Calculated properties

When a neutral vacant oxygen site (VO) in HgWO4 (space group C2/c, No. 15) (8f site at (0.1, 0.09, 0.03), O-rich conditions) is calculated with r²SCAN, the unrelaxed formation energy is 4.44 eV and the change of net moment is 0.0 μB. We ran PBE0 on a zinc dopant on a tin site complexed with a zinc dopant on a tin site (ZnSn–ZnSn) in tetragonal rutile SnO2 (remark: Zn_Sn–Zn_Sn(-4) may not be converged) and found that its transition level above valence band (-3/-4) is 3.13 eV. When a neutral vacant germanium site (VGe) in CdGeO3 ilmenite (in the germanium-rich limit) is calculated with r²SCAN, the defect formation energy is 10.2 eV. We ran r2SCAN with HSE06 band edges on Al on Zn's site in LiZn(CO3)(OH) (space group Pmn21) (in the growth that favours it most) (remark: further charges may be stable) and found that its formation energy with Fermi level at valence band top (charge +1) is -1.71 eV, its formation energy with Fermi level at valence band top (charge 0) is 2.14 eV and its formation energy with Fermi level at valence band top (charge -1) is 8.30 eV. We ran r²SCAN on the (010) BaPdIn2 surface (space group Cmcm, No. 63) (top layer Ba, then 2 In) and found that its work function is 2.2 eV. We ran r2SCAN+rVV10 on a disordered solid solution of Bi4Ge0.5Sn0.5Te7 (space group P-3m1, No. 164) and found that its energy of formation is -0.2 eV/atom. We ran r²SCAN on the (110) surface of TiMnFeGe (space group F-43m) (ending in TiMnFeGe over TiMnFeGe) and found that its moment within spheres of topmost atoms (Ti) is 1.14 μB, its moment within spheres of topmost atoms (Mn) is 3.79 μB and its moment within spheres of topmost atoms (Fe) is 2.58 μB. When a neutral vacant zirconium site (VZr) in B82-Zr2Al (space group P6_3/mmc, No. 194) (2a position, fractional coordinates 0, 0, 0, zirconium-rich environment) is calculated with r²SCAN, the unrelaxed formation energy is 2.49 eV and the change of net moment is 0.0 μB. When the (021) CuMg5O6 surface (space group C2/m, No. 12) (top layer a half-occupied layer of O, then a half-occupied layer of Cu, a half-occupied layer of O and Mg) is calculated with r²SCAN, the surface energy is 1.6 J/m2. We ran r2SCAN with HSE06 band edges on antisite neodymium on the lithium sublattice (NdLi) in LiTlNd2Mo4O16 (space group C2/c, No. 15) (at the defect's most favorable μ limit) (remark: further charges may be stable) and found that its formation energy with Fermi level at valence band top (charge +2) is -4.09 eV, its formation energy with Fermi level at valence band top (charge +1) is -1.08 eV and its formation energy with Fermi level at valence band top (charge 0) is 2.46 eV. We ran HSE on copper in an interstitial position complexed with substitutional gallium (Cu_i–Ga_Si) in Si (remark: shallow levels aren't counted) and found that its only stable charge is 0 e. We ran PBE0 on a nitrogen dopant on an oxygen site complexed with a carbon dopant on an oxygen site (NO–CO) in monoclinic ZrO2 (space group P2_1/c, No. 14) (remark: C_O–N_O(+7) may not be converged; C_O(+6) may not be converged; a level of C_O–N_O may be missing) and found that its binding energy (positive if they attract) (C_O(+6) + N_O(+1) → C_O–N_O(+7)) is 0.43 eV. When antisite tantalum on the cobalt sublattice (TaCo) in Sr2CoTaO6 (space group Fm-3m, No. 225) is calculated with HSE, the transition level above valence band (+2/+1) is 3.05 eV and the transition level below conduction band (+2/+1) is 0.93 eV. We ran r2SCAN+rVV10 on a neutral vacant silicon site (VSi) in Hg2SnSiAs4 (space group I-4, No. 82) (in the silicon-rich limit) and found that its defect formation energy is 1.4 eV. When Al on Ge's site next to Al on Ge's site in rutile GeO2 (space group P42/mnm) is calculated with HSE, the net spin moment (charge 0) is 2 μB, the net spin moment (charge -1) is 1 μB and the net spin moment (charge -2) is 0 μB. We ran HSE on a vacant silicon site complexed with a magnesium dopant on a silicon site (VSi–MgSi) in 4H-SiC (space group P6_3mc, No. 186) (remark: Mg_Si–v_Si(-2) can rearrange into a lower defect; Mg_Si–v_Si can rearrange into a lower defect; another spin is within 0.1 eV) and found that its net spin moment (charge -2) is 2 μB. We ran PBE0 on a boron dopant on a magnesium site complexed with an aluminum dopant on a magnesium site (BMg–AlMg) in MgO (remark: Al_Mg–B_Mg can rearrange into a lower defect) and found that its metastable transition level above valence band (+1/0) is 6.16 eV. We ran r2SCAN with HSE06 band edges on a lanthanum dopant on a calcium site (LaCa) in BaCa2MgSi2O8 (space group P-3, No. 147) (at the defect's most favorable μ limit) (remark: further charges may be stable) and found that its formation energy with Fermi level in mid gap is -0.38 eV. We ran r2SCAN with HSE06 band edges on antisite scandium on the yttrium sublattice (ScY) in orthorhombic perovskite YScO3 (at the defect's most favorable μ limit) (remark: further charges may be stable) and found that its formation energy with Fermi level in mid gap is 0.66 eV. When Mg on In's site in MgInAlTe4 (space group I-4) is calculated with r2SCAN+rVV10 with HSE06 band edges (remark: further charges may be stable), the unpaired electrons (charge 0) is 1 and the unpaired electrons (charge -1) is 0.00. When the (311) half-Heusler ScAuSn surface (space group F-43m, No. 216) (top layer a half-occupied layer of Au, then Sn and, on the other side, top layer a half-occupied layer of Au, then Sc) is calculated with r²SCAN, the mean surface energy is 1.52 J/m² and the mean tensile surface stress averaged over directions is 0.5 N/m. When a carbon dopant on an oxygen site (CO) in hexagonal Dy2O3 (Wyckoff position 1a (0, 0, 0)) is calculated with r2SCAN with HSE06 band edges (remark: further charges may be stable), the zero phonon line (electron capture at charge 0) is 2.99 eV, the relaxation energy (electron capture at charge 0) is 0.79 eV, the mean phonon energy (electron capture at charge 0) is 49 meV, the lower bound on the Huang Rhys factor (electron capture at charge 0) is 16.0, the classical barrier to nonradiative capture (electron capture at charge 0) is 1.54 eV and the emission peak if radiative (electron capture at charge 0) is 2.21 eV. We ran r²SCAN on the (001) tetragonal Ta5Si3 surface (top layer a half-occupied layer of Si, then 2 Ta) and found that its tensile surface stress averaged over directions is 0.6 N/m. We ran HSE on a phosphorus dopant on a tellurium site complexed with an arsenic dopant on a tellurium site (PTe–AsTe) in CdTe (remark: a lower state of As_Te–P_Te(+1) may be missing) and found that its transition level above valence band (+2/+1) is 0.21 eV, its transition level below conduction band (+2/+1) is 1.30 eV, its transition level above valence band (+1/-2) is 0.54 eV and its transition level below conduction band (+1/-2) is 0.97 eV.